Computed values

* Ca adatom on a free-standing 1T-HfSe₂ monolayer containing a single top-layer Se vacancy: RPBE on r2SCAN+rVV10 geometries (remark: the same calculation in r2SCAN+rVV10 missed its lab check; may not be converged) transition-state energy relative to the isolated atom, for passage through the sheet 0.51 eV, energy difference between the penetration transition state and an adatom on the pristine sheet, positive if the transition state is higher 3.27 eV
* one Re atom on free-standing monolayer h-BN with a 21.8° tilt boundary of pentagons and heptagons, with N-N bonds: HSE06+rVV10 on r2SCAN+rVV10 geometries (remark: the same calculation in r2SCAN+rVV10 missed its lab check; the saddle is unconfirmed) transition-state energy relative to the isolated atom, for passage through the sheet 1.27 eV, energy difference between the penetration transition state and an adatom on the pristine sheet, positive if the transition state is higher 1.48 eV
* Re adatom on a free-standing 1T-PtS₂ monolayer with a nearest-neighbour S divacancy across the layer, one vacancy in the top and one in the bottom face: rev-vdW-DF2 on r2SCAN+rVV10 geometries (remark: the same calculation in r2SCAN+rVV10 missed its lab check; may not be converged; the empty opening is metastable) transition-state energy relative to the isolated atom, for passage through the sheet -4.24 eV
* Zr adatom on a free-standing h-BN monolayer with a 21.8° 5-7 grain boundary with N-N bonds: HSE06+rVV10 on r2SCAN+rVV10 geometries (remark: the same calculation in r2SCAN+rVV10 missed its lab check; the highest hop lies on one face, not in the crossing) transition-state energy relative to the isolated atom, for passage through the sheet -0.45 eV, energy difference between the penetration transition state and an adatom on the pristine sheet, positive if the transition state is higher 0.66 eV